HfO2 (Pca2₁) doped with Ti at 12.5% of the cation sublattice ((001) film, +2% biaxial strain, one Hf28Ti4O64 SQS, lowest-barrier unconstrained switching path found, 32 f.u.) was studied in r2SCAN+rVV10, where its volume per cation at the transition state equals 33.63 Å3 and its calculated energy gap (at the transition state) equals 3.38 eV. Within r2SCAN+rVV10, Ce-doped antipolar orthorhombic Pbca HfO2 with 12.5% of the cation sites occupied by Ce (Hf28Ce4O64 SQS supercell, one configuration, matched to the polar phase's (111) plane at +2% biaxial strain, own lowest-energy orientation) is found to have a volume per cation site of 34.80 Å3 and an average in-plane stress (positive = tensile, negative = compressive) of 8.2 GPa.